Simulation summary

## a-SiO2 functionalized with OH at 4.1 groups/nm², C atom (in C2H5; bonded to 2 H and C, and to Si of the surface) of reacted AlEt3 (split into C4H10Al (on O) and C2H5 (on Si)), adsorbate coverage of 0.69 per nm²
HSE06 ΔSCF on r2SCAN+rVV10 geometries results
remark: not checked against measurements; one small patch, and a learned potential made the glass; the surface is metastable, as it has a lower form; other products may be lower
C 1s binding energy shift relative to C bonded to 2 H, C and Al in gas-phase triethylaluminum: 0.65 eV